VTi2Ge6 [#21] was studied in r2SCAN+SOC, where its formation energy per atom equals -0.3 eV atom⁻¹.
Measurements on Mo2C (phase not stated) find a formation enthalpy of -10.9 kcal/mol (298 K). Mo2C [#164] was studied in HSE, where its formation energy per atom equals -0.1 eV atom⁻¹.